Compound & Symmetry & Theory & Remark & Excess enthalpy over a mechanical mixture of P-3m1 Sr3MgNb2O9 and P-3m1 Pb3MgNb2O9 [meV atom⁻¹] \\
\hline
Sr2PbMgNb2O9 & P-3m1 & PBE & doubtful: the cell and its end members may not have kept one structure & 1.355 \\
SrPb2MgNb2O9 & P-3m1 & PBE & doubtful: the cell and its end members may not have kept one structure & -2.789 \\